DFT results

[r2SCAN] Cl_O in the TiN(001)/a-HfO2/TiN(001) stack with 5.2 excess O per nm², 9.6 Å from the electrode's outer plane at interface 1, in the amorphous HfO2, at a site bonded to 4 Hf, 8.6×10¹³ per cm² (remark: one site in one model; not checked against measurements): E_f(EF,electrode) relative to molecular Cl2 and molecular O2 = 4.11 eV